AlRu (Pm$\bar{3}$m, No. 221), pair of substitutional silicon (replacing aluminum) and interstitial oxygen atoms, CsCl-structured host, 108-site supercell, separation 4.46 Å, disjoint first-neighbour shells, local environment of O: 2 Al, 2 Ru / DFT (r2SCAN) / shortest O-Al distance: 1.81 Å
AlTi$_2$N (P6$_3$/mmc, No. 194), O interstitial defect, ground-state configuration, O adjacent to 3 Al and 2 Ti / DFT (r2SCAN) / shortest O-Al distance: 1.90 Å / shortest O-Ti distance: 2.15 Å / distance of O from the nearest ideal Al site: 1.72 Å